r2SCAN gives Hᵢ in UCu₂Si₂ (I4/mmm) an interstitial hydrogen binding energy of -0.59 eV, a relaxation volume of one H interstitial of 2.1 Å³ and a total magnetic moment of the cell with one extra H atom relative to the pristine cell of 0.04 Bohr magnetons.